{"formula": "Zr₃Ir₂Cu", "sg": "Cmmm, orthorhombic", "xc": "r²SCAN", "g(EF) [per eV per atom]": 0.63}
{"formula": "C12H10Cl2HgN4O2", "sg": "P2/c", "xc": "r2SCAN+rVV10", "effective mass of electrons [mₑ]": 2.60}